{"compound": "HfZrN2", "space_group": "P-6m2", "system": "-3% biaxial strain in the (0001) plane, other dimensions held", "method": "PET-OMAD-S (machine-learned potential)", "strain energy [meV per atom]": 41.55, "half-trace of the in-plane stress tensor (compression negative) [GPa]": -20.50}
{"compound": "FeCo3PtNi3", "space_group": "P-4m2, #115", "system": "+1.6% strain along the [001] axis, no transverse cell relaxation", "method": "MACE-MPA-0 (machine-learned potential)", "strain energy [meV per atom]": 2.642, "longitudinal stress in uniaxial tension (+) or compression (−) [GPa]": 4.424}
{"compound": "CdHg2Te3", "space_group": "Imm2, #44", "system": "biaxially strained by -3% in the (010) plane", "method": "PET-OMat-S (machine-learned potential)", "strain energy [meV per atom]": 12.24, "half-trace of the in-plane stress tensor (compression negative) [GPa]": -1.802}
{"compound": "ordered Hf0.5Ti0.5O2", "space_group": "I-4m2, #119", "system": "biaxially strained by -3% in the (100) plane", "method": "SevenNet-0 (machine-learned potential)", "strain energy [meV per atom]": 23.61, "half-trace of the in-plane stress tensor (compression negative) [GPa]": -10.15}
{"compound": "SnGe3", "space_group": "P63mc", "system": "-1.5% uniaxial strain along [0001]", "method": "GFN1-xTB (tight binding)", "strain energy [meV per atom]": 1.693, "longitudinal stress in uniaxial tension (+) or compression (−) [GPa]": -1.375}
{"compound": "RhCuAl2", "space_group": "P4mm, #99", "system": "biaxially strained by +2% in the (001) plane", "method": "PET-MAD-S 1.6 (machine-learned potential)", "strain energy [meV per atom]": 7.333, "half-trace of the in-plane stress tensor (compression negative) [GPa]": 4.355}
{"compound": "HfPtSi", "space_group": "F-43m", "system": "+3% uniaxial strain along [001]", "method": "rev-vdW-DF2", "strain energy [meV per atom]": 6.604, "longitudinal stress in uniaxial tension (+) or compression (−) [GPa]": 3.775}
{"compound": "Si3Ge2Sn", "space_group": "Imm2, #44", "system": "-0.8% uniaxial deformation along [100]", "method": "GFN1-xTB (tight binding)", "strain energy [meV per atom]": 0.415, "longitudinal stress in uniaxial tension (+) or compression (−) [GPa]": -0.701}
{"compound": "ordered In0.25Ga0.25Al0.5P", "space_group": "R3m, #160", "system": "biaxially strained by -0.75% in the (10-10) plane", "method": "MACE-MPA-0 (machine-learned potential)", "strain energy [meV per atom]": 1.227, "half-trace of the in-plane stress tensor (compression negative) [GPa]": -1.187}
{"compound": "MnCoNi2", "space_group": "Pmmm, #47", "system": "biaxially strained by -2.4% in the (001) plane", "method": "MEAM (force field)", "remark": "not the ground state", "strain energy [meV per atom]": 13.41, "half-trace of the in-plane stress tensor (compression negative) [GPa]": -7.975}
{"compound": "AgAl", "space_group": "R-3m", "system": "+1.2% biaxial strain in the (0001) plane", "method": "EAM (force field)", "remark": "doubtful: it relaxed to a cell whose proportions differ from the given one's by over 8%", "strain energy [meV per atom]": 2.394, "half-trace of the in-plane stress tensor (compression negative) [GPa]": 1.837}
{"compound": "PbSnSTe", "space_group": "Pmmn", "system": "+2.4% uniaxial strain along [001]", "method": "r²SCAN", "strain energy [meV per atom]": 1.837, "longitudinal stress in uniaxial tension (+) or compression (−) [GPa]": 0.796}
{"compound": "HfPtSe4", "space_group": "C2/m, #12", "system": "biaxially strained by -2% in the (100) plane", "method": "vdW-DF-C09", "strain energy [meV per atom]": 6.606, "half-trace of the in-plane stress tensor (compression negative) [GPa]": -2.391}
{"compound": "ordered W0.5Mo0.5C", "space_group": "P63/mmc, #194", "system": "biaxially strained by -0.75% in the (0001) plane", "method": "PET-OMat-S (machine-learned potential)", "strain energy [meV per atom]": 2.703, "half-trace of the in-plane stress tensor (compression negative) [GPa]": -5.562}
{"compound": "Ta4MoC5", "space_group": "R-3m, #166", "system": "biaxially strained by +1.5% in the (10-10) plane", "method": "CHGNet 0.3.0 (machine-learned potential)", "strain energy [meV per atom]": 3.514, "half-trace of the in-plane stress tensor (compression negative) [GPa]": 3.285}
{"compound": "ordered Hg0.5Zn0.5S", "space_group": "P3m1, #156", "system": "biaxially strained by -3.6% in the (0001) plane", "method": "PBE+U", "strain energy [meV per atom]": 19.87, "half-trace of the in-plane stress tensor (compression negative) [GPa]": -3.737}
{"compound": "Si3C", "space_group": "P-4m2, #115", "system": "biaxially strained by +3.6% in the (001) plane", "method": "SevenNet-0 (machine-learned potential)", "remark": "doubtful: it relaxed to a cell whose proportions differ from the given one's by over 8%", "strain energy [meV per atom]": 15.17, "half-trace of the in-plane stress tensor (compression negative) [GPa]": 4.768}
{"compound": "BaHfSi3O9", "space_group": "P-6c2, #188", "system": "(0001) biaxial strain, ε_∥ = +1.6%, ε_⊥ = 0", "method": "r²SCAN", "strain energy [meV per atom]": 4.801, "half-trace of the in-plane stress tensor (compression negative) [GPa]": 3.680}
{"compound": "TiSiC2", "space_group": "P3m1, #156", "system": "(0001) biaxial strain, ε_∥ = +2%, ε_⊥ = 0", "method": "GGA-PBEsol", "strain energy [meV per atom]": 12.47, "half-trace of the in-plane stress tensor (compression negative) [GPa]": 8.378}
{"compound": "In6PAs5", "space_group": "Pm, #6", "system": "shear strain of +1.5% between the [001] and [100] directions", "method": "GGA-PBEsol", "strain energy [meV per atom]": 0.444, "shear stress σ_s [GPa]": 0.348}
{"compound": "CdHgAsBr", "space_group": "R3m, #160", "system": "-3.6% uniaxial deformation along [0001]", "method": "r²SCAN", "strain energy [meV per atom]": 5.973, "longitudinal stress in uniaxial tension (+) or compression (−) [GPa]": -1.658}
{"compound": "ordered W0.75Mo0.25O3", "space_group": "Pmm2, #25", "system": "biaxially strained by -1.6% in the (001) plane", "method": "PET-MAD-S 1.6 (machine-learned potential)", "strain energy [meV per atom]": 8.268, "half-trace of the in-plane stress tensor (compression negative) [GPa]": -5.902}
{"compound": "W2MoSi6", "space_group": "C222, #21", "system": "biaxially strained by +1% in the (010) plane", "method": "PET-MAD-S 1.6 (machine-learned potential)", "strain energy [meV per atom]": 3.648, "half-trace of the in-plane stress tensor (compression negative) [GPa]": 4.407}
{"compound": "Ta2NiS5", "space_group": "Cmcm, #63", "system": "biaxially strained by +1% in the (010) plane", "method": "DFT-LDA", "strain energy [meV per atom]": 2.290, "half-trace of the in-plane stress tensor (compression negative) [GPa]": 1.987}
{"compound": "hexagonal LaBr3", "space_group": "P63/m", "system": "-2.4% biaxial strain in the (0001) plane", "method": "vdW-DF2", "strain energy [meV per atom]": 3.536, "half-trace of the in-plane stress tensor (compression negative) [GPa]": -0.721}
{"compound": "perovskite BaZrS3", "system": "biaxially strained by +3% in the (010) plane", "method": "CHGNet 0.3.0+D3(BJ) (machine-learned potential)", "strain energy [meV per atom]": 13.01, "half-trace of the in-plane stress tensor (compression negative) [GPa]": 2.697}
{"compound": "AlB2N2P", "space_group": "Cm, #8", "system": "biaxially strained by -1% in the (001) plane", "method": "r2SCAN+D3(BJ)", "strain energy [meV per atom]": 1.785, "half-trace of the in-plane stress tensor (compression negative) [GPa]": -2.333}
{"compound": "SnGeSi4O12", "space_group": "C2, #5", "system": "biaxially strained by -2.4% in the (001) plane", "method": "MS2", "remark": "doubtful: it includes the strain energy of another functional's geometry", "strain energy [meV per atom]": 3.821}
{"compound": "In3AuSn", "space_group": "Cm, #8", "system": "biaxially strained by -2.4% in the (001) plane", "method": "PET-MAD-S 1.6 (machine-learned potential)", "strain energy [meV per atom]": 6.697, "half-trace of the in-plane stress tensor (compression negative) [GPa]": -1.636}
{"compound": "InS", "system": "sheet, biaxial in-plane strain ε = +0.75%", "method": "GGA-PBEsol", "strain energy [meV per atom]": 0.818, "average in-plane stress (tensile positive) [N/m]": 0.590}
{"compound": "ordered In0.2Ga0.8P0.6As0.4", "space_group": "R3m, #160", "system": "biaxially strained by +2% in the (10-10) plane", "method": "GFN1-xTB (tight binding)", "strain energy [meV per atom]": 7.128, "half-trace of the in-plane stress tensor (compression negative) [GPa]": 2.381}
{"compound": "Zn2GeSiN4", "space_group": "P21", "system": "+1.5% biaxial strain in the (100) plane", "method": "GGA-PBE", "strain energy [meV per atom]": 5.539, "half-trace of the in-plane stress tensor (compression negative) [GPa]": 5.349}